InPd<sub>9</sub>Sc<sub>2</sub> [P4/mmm, no. 123] | r2SCAN | L* 82 | color coordinate a* -3 | b* -6 | metric chroma C*<sub>ab</sub> 7
Zn<sub>2</sub>AgNb [P4/mmm, no. 123] | r2SCAN | L* 75 | color coordinate a* 2 | b* 3 | metric chroma C*<sub>ab</sub> 4
SnAuNd [P6<sub>3</sub>/mmc, no. 194] | r2SCAN | L* 74 | color coordinate a* 1 | b* 10 | metric chroma C*<sub>ab</sub> 10
Bi<sub>2</sub>In<sub>2</sub>Au<sub>7</sub>Ag [C2/m, no. 12] | r2SCAN | L* 92 | color coordinate a* -2 | b* 7 | metric chroma C*<sub>ab</sub> 7
In<sub>5</sub>Pt<sub>4</sub>La<sub>2</sub> [Fmmm, no. 69] | r2SCAN | L* 75 | color coordinate a* 5 | b* 4 | metric chroma C*<sub>ab</sub> 6
Ca3Ru4Ge4 [I-43m] | r2SCAN | L* 71 | color coordinate a* 0.00 | b* 8 | metric chroma C*<sub>ab</sub> 8
Cu<sub>2</sub>Ba<sub>3</sub>Ge<sub>4</sub> [C2/m, no. 12] | r2SCAN | L* 67 | color coordinate a* 3 | b* 1 | metric chroma C*<sub>ab</sub> 4
PdNi<sub>2</sub>Co [P4/mmm, no. 123] | r2SCAN | L* 87 | color coordinate a* 3 | b* 4 | metric chroma C*<sub>ab</sub> 5
C14 Laves phase Os<sub>2</sub>Gd | r2SCAN | L* 82 | color coordinate a* 2 | b* 3 | metric chroma C*<sub>ab</sub> 4
Ti6ON5 [C2/m] | r2SCAN | L* 89 | color coordinate a* -1 | b* 15 | metric chroma C*<sub>ab</sub> 16
Ni<sub>12</sub>Tm<sub>2</sub>P<sub>7</sub> [P-6, no. 174] | r2SCAN | L* 73 | color coordinate a* 1 | b* 6 | metric chroma C*<sub>ab</sub> 6
IrFe<sub>4</sub>Ta [F-43m, no. 216] | r2SCAN | L* 82 | color coordinate a* -1 | b* 2 | metric chroma C*<sub>ab</sub> 2